| Compound | Space group | System | Functional | Result |
|---|---|---|---|---|
| Ga<sub>7</sub>InP<sub>5</sub>As<sub>3</sub> | Cm, monoclinic | Ge substituting for Ga (site 6 of 7), x_Ge = 14.3% | r²SCAN | average distance from the impurity site to the 4 nearest atoms 2.423 Å; lattice volume change on a per-atom basis 1.484 % |
| InZnAu<sub>4</sub>Sr | - | (100) surface slab, about 7 Å thick, with copper in place of the outermost gold | r²SCAN | WF 4.00 eV |
| B-Ta2O5 | C2/c | (001) surface, 13.4 Å film | HSE06 | average nearest-neighbor distance ⟨d<sub>NN</sub>⟩ 1.871 Å; film thickness (nucleus to nucleus) 14.61 Å; shortest interatomic distance 1.727 Å |
| BiIn<sub>2</sub>NiPd(11-20) slab | P3m1, trigonal | t<sub>film</sub> = 6.7 Å | PBEsol | average DOS within approximately ±0.2 eV of the Fermi level 0.533 states/eV per atom |